HSE06 predicts that V_O–N complex near the a-Al2O3/a-In3GaZn2O8 interface (within non-crystalline Al2O3, 0.4 Å from interface no. 2) (remark: one site in one model; a nearby site is lower; a lower state of another sort isn't counted; includes a wider rearrangement of the stack; a lower structure may be missing; not checked against measurements) has an energy change on passivation, atoms exchanged with N2 molecules, Fermi level at midgap of amorphous In3GaZn2O8 (negative if exothermic) of 1.20 eV and a reaction energy of passivation by NH3 with release of 3/2 H2, Fermi level at midgap of amorphous In3GaZn2O8 (negative = exothermic) of 2.31 eV.
HISS predicts that an O vacancy with added N near the interface of amorphous HfO2 on amorphous In2O3 (6.5 Å into the amorphous In2O3 from interface 1) (remark: one site in one model; a lower structure may be missing; includes a wider rearrangement of the stack; not checked against measurements) has an energy change on passivation, atoms exchanged with N2 molecules, Fermi level at midgap of amorphous In2O3 (negative if exothermic) of -1.97 eV and a reaction energy of passivation by NH3 with release of 3/2 H2, Fermi level at midgap of amorphous In2O3 (negative = exothermic) of -0.75 eV.